wurtzite AlN [P63mc], B on Al's site next to S on N's site, charge 0, spin 1/2, about Cs symmetry, nucleus: Al with 4 N at 1.90 to 1.97 Å, 3.24 Å from the atom with the most spin | DD-PBE0 on HSE06 geometries (remark: this charge is never the stable one; the isotropic part lacks core polarization) | a_iso(²⁷Al) 94.0 MHz | ²⁷Al dipolar hyperfine coupling b (A∥ = a_iso + 2b) 3.29 MHz
sapphire (Al2O3), Pt atom occupying an Al lattice site, charge -1, spin 1, about C3 symmetry, nucleus: Al with 6 O at 1.84 to 2.01 Å, 2.81 Å from the atom with the most spin, mean of 3 alike | HSE06 (remark: the isotropic part lacks core polarization) | a_iso(²⁷Al) -3.05 MHz | ²⁷Al dipolar hyperfine coupling b (A∥ = a_iso + 2b) 0.65 MHz